{"formula": "double perovskite IrCoLa2O6", "xc": "r2SCAN+U", "u_rms(La) along a at 298 K [angstrom]": 0.080, "RMS atomic displacement (La, b axis, 298 K) [angstrom]": 0.078, "square root of the c-axis mean-square displacement (MSD) of La at 298 K [angstrom]": 0.076, "u_rms(Co) along a at 298 K [angstrom]": 0.074, "RMS atomic displacement (Co, b axis, 298 K) [angstrom]": 0.072, "square root of the c-axis mean-square displacement (MSD) of Co at 298 K [angstrom]": 0.068}
{"formula": "pyrochlore Pt2Y2O7", "case": "at 300 K", "xc": "r2SCAN", "phonon frequency below which 50% of the heat is carried [cm-1]": 54, "phonon frequency below which 90% of the heat is carried [cm-1]": 123}